DFT results

ordered Al0.5Ga0.5Sb0.25As0.75 in Pmm2, no. 25, +0.75% biaxial strain in the (001) plane / MACE-MPA-0+D3(BJ) (machine-learned potential) / energy difference ΔE with respect to the unstrained lattice 0.671 meV/atom / average in-plane stress (σ_xx + σ_yy)/2 (tensile > 0) 0.581 GPa
ordered Ga0.75Al0.25P0.25As0.75 in Pmm2, no. 25, +0.75% uniaxial strain along [010] / PBEsol+D3 / energy difference ΔE with respect to the unstrained lattice 0.441 meV/atom / uniaxial tensile stress (negative in compression) 0.843 GPa
LaFBr2 in P63/mmc, no. 194, -0.75% uniaxial strain along [11-20] / r2SCAN+D3(BJ) / energy difference ΔE with respect to the unstrained lattice 0.356 meV/atom / uniaxial tensile stress (negative in compression) -0.566 GPa
ordered HgSe0.4Te0.6 in R3m, no. 160, -0.75% uniaxial strain along [1-100] / LDA / energy difference ΔE with respect to the unstrained lattice 0.176 meV/atom / uniaxial tensile stress (negative in compression) -0.259 GPa